{"formula": "YbNiSn", "sg": "Pnma", "xc": "r2SCAN", "EFG tensor eigenvalue V_zz for Ni [×10²¹ V/m²]": 2.57, "nickel electric field gradient (EFG) asymmetry parameter": 0.44, "Ni NQCC (absolute value) [MHz]": 10.0, "highest NQR transition frequency for Ni [MHz]": 5.19, "EFG tensor eigenvalue V_zz for Sn [×10²¹ V/m²]": 10.0, "tin electric field gradient (EFG) asymmetry parameter": 0.04}
{"formula": "orthorhombic PdRu3Zr4", "sg": "Pmmm", "xc": "r2SCAN", "EFG tensor eigenvalue V_zz for Pd [×10²¹ V/m²]": 2.40, "palladium electric field gradient (EFG) asymmetry parameter": 0.47, "Pd NQCC (absolute value) [MHz]": 38.4, "highest NQR transition frequency for Pd [MHz]": 11.1}
{"formula": "hexagonal Bi2Ca3PdSn3", "sg": "P-62m", "xc": "r²SCAN+rVV10", "EFG tensor eigenvalue V_zz for Ca [×10²¹ V/m²]": 0.33, "calcium electric field gradient (EFG) asymmetry parameter": 0.54, "Ca NQCC (absolute value) [MHz]": 0.322, "highest NQR transition frequency for Ca [MHz]": 0.067, "EFG tensor eigenvalue V_zz for Pd [×10²¹ V/m²]": -1.46, "palladium electric field gradient (EFG) asymmetry parameter": 0.00}
{"formula": "Y3Pd2Al7", "sg": "R-3m", "xc": "r2SCAN", "EFG tensor eigenvalue V_zz for Pd [×10²¹ V/m²]": -0.39, "palladium electric field gradient (EFG) asymmetry parameter": 0.00, "Pd NQCC (absolute value) [MHz]": 6.22, "highest NQR transition frequency for Pd [MHz]": 1.87}